Simulation summary

Within DD-PBE0, Al2AsSb (P-4m2) is found to have a calculated band gap of 1.14 eV. BaCaIn2Al2Te8 (P422) was studied in DD-PBE0+SOC, where its calculated band gap equals 1.31 eV. Within vdW-DF3-opt1, Sr4Te3S (Pm-3m) is found to have a calculated band gap of 1.77 eV. Within rVV10, Sn3Se4Te2 (P3m1) (at 2 GPa) (remark: doubtful: it relaxed to a cell whose proportions differ from the given one's by over 8%) is found to have a calculated band gap of 0.00 eV. Within DD-PBE0, GaSeCl (P21/m) (at the lattice parameters of GaSCl) is found to have a calculated band gap of 3.71 eV. Within r²SCAN, Al2Se2Te (I41md) (-3% [100] uniaxial strain) is found to have a calculated band gap of 2.86 eV. Within HSE, WAlS4 (Cmmm) (+1.8% shear deformation between [100] and [001]) is found to have a calculated band gap of 0.00 eV. Ca3Cd (Pm-3m) was studied in LDA, where its calculated band gap equals 0.00 eV. Ca2TiSnO6 (Fm-3m) was studied in HSE, where its calculated band gap equals 4.96 eV. AcLuS3 (Cmcm) (at the lattice parameters of AcLuSe3) was studied in GGA-PBEsol, where its calculated band gap equals 1.06 eV. Within GGA-PBEsol, Sr2ThLi2Se5 (C2/m) is found to have a calculated band gap of 1.11 eV. CaGeO3 perovskite (Pnma) ((100) in-plane biaxial strain of -1.5%) was studied in HISS, where its calculated band gap equals 5.11 eV. In7Sn2 (P-31m) (+1.6% (11-20) biaxial strain, out-of-plane dimension fixed) was studied in OFR2, where its calculated band gap equals 0.00 eV. Within optB88-vdW, Li2TeI3Br3 (Cm) is found to have a calculated band gap of 1.62 eV. Within MN12-SX, B2PAs (Pmc21) is found to have a calculated band gap of 1.42 eV. Nb2MoRu (P4/mmm) was studied in HSE, where its calculated band gap equals 0.00 eV.